Calculated properties

- pristine W(110), surface W atom (bonded to H and 10 W, and to N of the adsorbate; 0.1 Å above the adsorbate-free surface's top heavy atom) beside the adsorbed product of the step N2H4 → NHNH2* + H* (N2H4 dissociates at a bond to H), surface concentration Γ = 0.88 nm⁻²: r2SCAN ΔSCF on r2SCAN+rVV10 geometries (remark: its lab check passed, but had no case like this; the product may have lower forms) binding energy of the W 4f7/2 photoemission line (zero at the Fermi level, calibrated using one measured line) 31.35 eV, W 4f7/2 chemical shift referenced to the substrate's own W 4f7/2 line -0.04 eV, initial-state contribution to the substrate-referenced tungsten 4f7/2 binding-energy shift 0.09 eV, W 4f7/2 core-level shift from the substrate line (final-state part only) -0.13 eV
- pristine Mo(110), W atom (in C10H24N3W; bonded to 3 N, and to Mo of the surface) of reacted W(NtBu)2(NMe2)2 (split into C10H24N3W (on Mo) and C2H6N (on Mo)), surface concentration Γ = 0.65 nm⁻²: RPBE ΔSCF on r2SCAN+rVV10 geometries (remark: its lab check passed, but had no case like this; its calibration, in a metal, may not carry over; other products may be lower; less sure for a transition metal in a compound) binding energy of the W 4f7/2 photoemission line (zero at the Fermi level, calibrated using one measured line) 31.86 eV
- pristine Pt(111), W atom (in Cl4W; bonded to 4 Cl, and to 3 Pt of the surface) of the adsorbed product of the step WCl5 → WCl4* + Cl*, surface concentration Γ = 0.94 nm⁻²: RPBE ΔSCF on r2SCAN+rVV10 geometries (remark: its lab check passed, but had no case like this; the program warned about the relaxation's electronic state; its calibration, in a metal, may not carry over; the product may have lower forms; less sure for a transition metal in a compound) binding energy of the W 4f7/2 photoemission line (zero at the Fermi level, calibrated using one measured line) 32.93 eV
- amorphous HfO2 capacitor with W(110) electrodes and 6.2 excess O atoms per nm², W atom (bonded to 1 H at 1.89 Å, 1 O at 2.33 Å and 6 W at 2.67 to 3.22 Å; bonded to the added H; in the electrode's outer plane) at H on O's site (1.3 Å outside the electrode's outer plane) in a stack: PBEsol ΔSCF on r2SCAN geometries (remark: atoms' shifts narrowly missed their lab check; one small model of the interface; the stack has a lower, rebuilt form) W 4f7/2 CEBE (zero at E_F, scale calibrated to one measured line) 31.15 eV, E_B(W 4f) − mean E_B(W 4f, defect-free electrode interior) 0.02 eV, initial-state term of the W 4f XPS chemical shift, measured from the mean peak position within the electrode of the model without the defect 0.16 eV, total minus initial-state W 4f core-level shift, both measured from the mean line inside the electrode in the defect-free model -0.14 eV